[DFT-r2SCAN] Ti2Bi in I4/mmm: energy of formation = -0.25 eV/atom
[DFT-r2SCAN] (010) Au8SnS6 surface in Pna21 (remark: perhaps lowered by a distortion): surface energy = 0.30 J/m2
[r²SCAN, of the electrons alone, at long wavelengths] YSbSe3 in P21/m: birefringence = 0.615, refractive index = 2.925
[Meep, on PBEsol] ordered MoAs1.5P0.5 in Cm, gap: HSE06, wavelength: 365, period: 100, width: 30, height: 150: wire grid's extinction ratio at 365 nm = 51.9 dB, wire grid's transmittance at 365 nm = 55 %
[DFT-r2SCAN] Zr3N in P6322, spin-orbit: if heavy: resistivity at 300 K of a square wire 8 nm wide in r2SCAN, with any correction for spin-orbit coupling = 69.7 μΩ cm
[DFT-r2SCAN] (210) Mn2Co5SiB2 surface in P4/mbm: surface energy = 2.55 J/m2
[harmonic phonons in HSE06 (as a correction to r²SCAN's)] wurtzite-stannite copper zinc germanium sulfide: mean phonon frequency by HSE06 = 212 cm⁻¹, zero-point energy by HSE06 = 39.4 meV per atom, lowest phonon among the waves that double the cell (negative if imaginary) by HSE06 = 51 cm⁻¹, top of the phonon spectrum by HSE06 = 417 cm⁻¹, root-mean-square displacement of Ge along one axis at 0 K by HSE06 = 0.0397 Å, mean force constant of Ge by HSE06 = 259 N/m
[r²SCAN+U] NiTaO4 in I41md: net moment = 0.17 μB/atom
[r²SCAN+rVV10] K2AsS3 in C2/m: net moment = 0.00 μB/atom
[r²SCANh] Mg3Al2N4 in C2/c: energy of formation = -1.15 eV/atom
[anisotropic Eliashberg theory in r²SCAN] CuIn2Se4 in I-4: superconducting temperature by anisotropic Eliashberg theory in r2SCAN = 0.0 K
[r²SCAN+rVV10] (101) TaRu2 surface in I4/mmm: surface energy = 3.21 J/m2
[a photodiode's simulation (drift-diffusion, with HSE06's gap and AMSET on r²SCAN's bands)] AgCd2GaS4 in Pmn21, wavelength: 502, thickness: 500, diameter: 20, bias: 1.2, gap: HSE06, bands: semilocal: photodiode bandwidth = 16.24 GHz, quantum efficiency at 502 nm = 82 %, bandwidth-efficiency product = 13.24 GHz, saturation current density = 4197.3 A/cm²
[DD-RSH-CAM with spin-orbit coupling] Ba3Hf2O7 in I4/mmm: calculated excess of the least direct gap over the band gap by DD-RSH-CAM = 0.11 eV
[DFT-r2SCAN] Sc4Zn in C2/m: shear modulus = 34 GPa, Young's modulus = 87 GPa
[DFT-HSE06] barium tetratitanate (BaTi4O9) in P4/n: calculated least direct gap = 4.84 eV, calculated band gap with spin-orbit coupling = 4.82 eV, density = 3.59 g/cm³, energy above competing phases = 109 meV/atom; vs measured: BaTi4O9 (Pmmn): band gap = 3.7 eV, density = 4.6 g/cm³ (pycnometric)